Simulation summary

Within vdW-DF2, SrCaBr2 [R-3m] is found to have a density of electronic states g(E) within roughly 0.2 eV on either side of the Fermi level of 0.617 states/eV per atom and a ⟨vF⟩ of 3.382 10⁵ m/s.
Zn2MgAl2 intermetallic [No. 139] was studied in r2SCAN+SOC, where its density of electronic states g(E) within roughly 0.2 eV on either side of the Fermi level equals 0.246 states/eV per atom.
Sc4Sb3S [No. 65] was studied in LDA, where its density of electronic states g(E) within roughly 0.2 eV on either side of the Fermi level equals 0.338 states/eV per atom.
TaRuCoAl intermetallic [No. 99] was studied in MS-B86bl, where its density of electronic states g(E) within roughly 0.2 eV on either side of the Fermi level equals 0.551 states/eV per atom and its ⟨vF⟩ equals 3.110 10⁵ m/s.